Task: estimate the r2SCAN+rVV10 result for a surface Ru atom (bonded to 6 Al and 4 Ru, and to C and O of the adsorbate; 0.1 Å above the adsorbate-free surface's top heavy atom) beside intact adsorbed EtCOOH on bare RuAl(110) (coverage 1.00 per nm²).
Answer: minimum bond distance r<sub>min</sub>(Ru–Al) 2.54 Å, largest bonded Ru–Al distance 2.72 Å, lower end of the Ru–Ru bond-length range 2.90 Å, longest Ru–Ru bond length 3.03 Å, r(Ru_surf–C_ads) 2.07 Å and r(Ru_surf–O_ads) 2.22 Å